DFT results

Formula, Symmetry, Method, Field gradient Vzz (Rh) [×10²¹ V/m²], Field gradient's asymmetry (Rh), Field gradient Vzz (Bi) [×10²¹ V/m²], Field gradient's asymmetry (Bi), Quadrupole coupling size (Bi) [MHz], Highest NQR line (Bi) [MHz]
monoclinic Bi2Mg8Rh, No. 12, DFT-r2SCAN, -4.37, 0.25, 31.2, 0.16, 318, 52.9